| formula | symmetry | theory | result |
|---|---|---|---|
| orthorhombic Sn3Pd4Ba2 | Cmce, orthorhombic | r2SCAN meta-GGA | mean Bader basin volume V_Bader of Ba 24.8 Å³; mean Bader basin volume V_Bader of Pd 22.3 Å³; mean Bader basin volume V_Bader of Sn 23.7 Å³ |
| monoclinic GaCuPt4 | C2/m, monoclinic | r2SCAN meta-GGA | mean Bader basin volume V_Bader of Pt 16.6 Å³; mean Bader basin volume V_Bader of Cu 9.9 Å³; mean Bader basin volume V_Bader of Ga 9.8 Å³ |
| rhombohedral NpRh3Tl3S8 | R-3m, rhombohedral | r2SCAN meta-GGA | mean Bader basin volume V_Bader of Tl 28.2 Å³; mean Bader basin volume V_Bader of Rh 14.4 Å³; mean Bader basin volume V_Bader of Np 18.3 Å³; mean Bader basin volume V_Bader of S 22.9 Å³ |
| monoclinic Li3YB2O6 | P21/c, monoclinic | r2SCAN meta-GGA | mean Bader basin volume V_Bader of Li 3.0 Å³; mean Bader basin volume V_Bader of Y 12.2 Å³; mean Bader basin volume V_Bader of B 1.6 Å³; mean Bader basin volume V_Bader of O 16.4 Å³ |
| orthorhombic HfNd2S5 | Pnma, orthorhombic | r2SCAN meta-GGA | mean Bader basin volume V_Bader of Nd 18.2 Å³; mean Bader basin volume V_Bader of Hf 12.3 Å³; mean Bader basin volume V_Bader of S 24.6 Å³ |
| hexagonal ordered Rb0.5K0.5Te | P-62m, hexagonal | r²SCAN+rVV10 | mean Bader basin volume V_Bader of Rb 31.2 Å³; mean Bader basin volume V_Bader of K 24.6 Å³; mean Bader basin volume V_Bader of Te 56.4 Å³ |
| orthorhombic CuIrB | Fdd2, orthorhombic | r2SCAN meta-GGA | mean Bader basin volume V_Bader of Ir 16.8 Å³; mean Bader basin volume V_Bader of Cu 11.7 Å³; mean Bader basin volume V_Bader of B 6.6 Å³ |
| rhombohedral Co3SrSi7 | R-3c, rhombohedral | r2SCAN meta-GGA | mean Bader basin volume V_Bader of Sr 14.4 Å³; mean Bader basin volume V_Bader of Co 13.1 Å³; mean Bader basin volume V_Bader of Si 13.9 Å³ |
| rhombohedral Ac3CeCs3S8 | R-3m, rhombohedral | r²SCAN+rVV10 | mean Bader basin volume V_Bader of Cs 38.9 Å³; mean Bader basin volume V_Bader of Ce 18.9 Å³; mean Bader basin volume V_Bader of Ac 25.6 Å³; mean Bader basin volume V_Bader of S 36.5 Å³ |
| tetragonal InPt6Hf | P4/mmm, tetragonal | r2SCAN meta-GGA | mean Bader basin volume V_Bader of Hf 11.2 Å³; mean Bader basin volume V_Bader of Pt 17.5 Å³; mean Bader basin volume V_Bader of In 13.1 Å³ |
| CaLa3Ru | P1 | r2SCAN meta-GGA | mean Bader basin volume V_Bader of Ca 23.3 Å³; mean Bader basin volume V_Bader of La 40.6 Å³; mean Bader basin volume V_Bader of Ru 33.2 Å³ |
| monoclinic SnNpK2Se4 | P2/m, monoclinic | r²SCAN+rVV10 | mean Bader basin volume V_Bader of K 21.7 Å³; mean Bader basin volume V_Bader of Np 20.9 Å³; mean Bader basin volume V_Bader of Sn 23.8 Å³; mean Bader basin volume V_Bader of Se 37.4 Å³ |
| K2VBr4Cl2 | C2/m | r²SCAN+U+rVV10 | mean Bader basin volume V_Bader of K 21.5 Å³; mean Bader basin volume V_Bader of V 8.9 Å³; mean Bader basin volume V_Bader of Br 35.3 Å³; mean Bader basin volume V_Bader of Cl 28.9 Å³ |
| tetragonal AuAgCaSi2 | I-4m2, tetragonal | r2SCAN meta-GGA | mean Bader basin volume V_Bader of Ca 13.8 Å³; mean Bader basin volume V_Bader of Ag 19.5 Å³; mean Bader basin volume V_Bader of Au 24.1 Å³; mean Bader basin volume V_Bader of Si 18.5 Å³ |
| triclinic C9H19Br2N3O5Pt | P-1, triclinic | r²SCAN+rVV10 | mean Bader basin volume V_Bader of N 13.0 Å³; mean Bader basin volume V_Bader of H 5.2 Å³; mean Bader basin volume V_Bader of Pt 14.0 Å³; mean Bader basin volume V_Bader of C 7.7 Å³; mean Bader basin volume V_Bader of O 16.2 Å³; mean Bader basin volume V_Bader of Br 35.1 Å³ |
| wurtzite GaSb | - | r²SCAN+rVV10 | mean Bader basin volume V_Bader of Ga 20.5 Å³; mean Bader basin volume V_Bader of Sb 36.3 Å³ |
| orthorhombic SnPdCa | Pnma, orthorhombic | r2SCAN meta-GGA | mean Bader basin volume V_Bader of Ca 14.2 Å³; mean Bader basin volume V_Bader of Pd 26.7 Å³; mean Bader basin volume V_Bader of Sn 27.1 Å³ |
| monoclinic UTl2Br2Cl4 | C2/m, monoclinic | r²SCAN+U | mean Bader basin volume V_Bader of Tl 34.0 Å³; mean Bader basin volume V_Bader of U 19.1 Å³; mean Bader basin volume V_Bader of Br 38.9 Å³; mean Bader basin volume V_Bader of Cl 33.2 Å³ |
| hexagonal SnAgCa | P-6m2, hexagonal | r2SCAN meta-GGA | mean Bader basin volume V_Bader of Ca 14.5 Å³; mean Bader basin volume V_Bader of Ag 26.9 Å³; mean Bader basin volume V_Bader of Sn 32.2 Å³ |
| orthorhombic Au5Cr | Cmmm, orthorhombic | r2SCAN meta-GGA | mean Bader basin volume V_Bader of Cr 11.2 Å³; mean Bader basin volume V_Bader of Au 18.4 Å³ |
| tetragonal GaCoY2C | P4/mmm, tetragonal | r2SCAN meta-GGA | mean Bader basin volume V_Bader of Y 15.7 Å³; mean Bader basin volume V_Bader of Co 16.9 Å³; mean Bader basin volume V_Bader of Ga 29.4 Å³; mean Bader basin volume V_Bader of C 14.0 Å³ |
| orthorhombic InCu10Sr | Pmmm, orthorhombic | r2SCAN meta-GGA | mean Bader basin volume V_Bader of Sr 17.1 Å³; mean Bader basin volume V_Bader of Cu 14.0 Å³; mean Bader basin volume V_Bader of In 19.2 Å³ |
| Ta2Mo | Cmcm | r2SCAN meta-GGA | mean Bader basin volume V_Bader of Ta 16.6 Å³; mean Bader basin volume V_Bader of Mo 18.1 Å³ |
| NaNd2RuO6 | P21/c | r2SCAN meta-GGA | mean Bader basin volume V_Bader of Na 7.0 Å³; mean Bader basin volume V_Bader of Nd 16.4 Å³; mean Bader basin volume V_Bader of Ru 9.6 Å³; mean Bader basin volume V_Bader of O 13.3 Å³ |
| monoclinic Zr4Sc2C3S3 | C2/c, monoclinic | r2SCAN meta-GGA | mean Bader basin volume V_Bader of Sc 9.8 Å³; mean Bader basin volume V_Bader of Zr 12.7 Å³; mean Bader basin volume V_Bader of C 16.1 Å³; mean Bader basin volume V_Bader of S 22.1 Å³ |
| triclinic C30H30HgN4 | P-1, triclinic | r²SCAN+rVV10 | mean Bader basin volume V_Bader of N 13.1 Å³; mean Bader basin volume V_Bader of H 6.7 Å³; mean Bader basin volume V_Bader of Hg 25.9 Å³; mean Bader basin volume V_Bader of C 10.3 Å³ |
| monoclinic CuSr2F7 | C2/c, monoclinic | r2SCAN meta-GGA | mean Bader basin volume V_Bader of Sr 16.6 Å³; mean Bader basin volume V_Bader of Cu 9.6 Å³; mean Bader basin volume V_Bader of F 15.4 Å³ |
| YMn6Ga2Sn4 | P6/mmm | r2SCAN meta-GGA | mean Bader basin volume V_Bader of Y 16.0 Å³; mean Bader basin volume V_Bader of Mn 14.4 Å³; mean Bader basin volume V_Bader of Ga 20.0 Å³; mean Bader basin volume V_Bader of Sn 24.6 Å³ |
| tetragonal Ir3MnLa2Sb4 | P-4m2, tetragonal | r2SCAN meta-GGA | mean Bader basin volume V_Bader of La 22.5 Å³; mean Bader basin volume V_Bader of Mn 14.6 Å³; mean Bader basin volume V_Bader of Ir 24.6 Å³; mean Bader basin volume V_Bader of Sb 22.3 Å³ |
| orthorhombic IrZr2Si2 | Immm, orthorhombic | r2SCAN meta-GGA | mean Bader basin volume V_Bader of Zr 14.3 Å³; mean Bader basin volume V_Bader of Ir 23.8 Å³; mean Bader basin volume V_Bader of Si 15.6 Å³ |
| tetragonal Sn3ZnBa | I4mm, tetragonal | r2SCAN meta-GGA | mean Bader basin volume V_Bader of Ba 28.9 Å³; mean Bader basin volume V_Bader of Zn 20.0 Å³; mean Bader basin volume V_Bader of Sn 31.5 Å³ |
| MgGaBi2 | P4/mmm | r²SCAN+rVV10 | mean Bader basin volume V_Bader of Mg 8.2 Å³; mean Bader basin volume V_Bader of Ga 22.8 Å³; mean Bader basin volume V_Bader of Bi 36.1 Å³ |